First-principles data

HSE06-D3(BJ)//r²SCAN+rVV10 run on α-Al2O3(0001) bearing 15.3 bridging OH per nm² (hydroxylated), reaction O-H* + Nb(OEt)5 → O-Nb(OEt)4* + EtOH (first ligand exchange), 1.37 nm² cell (remark: r2SCAN+rVV10 missed its lab check on barriers; the path ends above the lowest product, and the step's own rise may be far lower) finished: overall barrier (largest rise from any state to a later one, desorption included) = 1.42 eV
r²SCAN+rVV10 run on rock salt-type AlN:Ga,La (12.5% Ga, 12.5% La, relative to all cations), stress-free, one quasi-random Al36Ga6La6N48 cell finished: effective coordination number of N = 4.3, mean bond length of N = 2.004 Å
RPBE on r²SCAN geometries run on orthorhombic TiSi (Pnma, #62), iridium diffusion via vacancies, on Si's site, paired with a vacancy of Si, axes b < c < a (remark: not checked against measurements; an upper bound; activation energies built on it missed their lab check) finished: migration barrier (along [010]) = 2.78 eV, upper bound on the migration barrier (in all three dimensions) = 3.01 eV, top of the highest hop in which the guest moves (above the lowest guest-vacancy pair) = 2.74 eV
r²SCAN+rVV10 run on freestanding rutile-type GeO2 (P42/mnm) nanosheet with (110) faces and a thickness of 4 cation layers, 2×1 cell, with 1 × (O replaced by 2 Cl) on each face per 36 Å² cell (remark: not checked against measurements) finished: change from the bulk in the spacing between cation layers 1 and 2 (counted from the surface, mean of both faces) = 1.6 %, change from the bulk in the spacing between cation layers 2 and 3 (counted from the surface, mean of both faces) = 0.2 %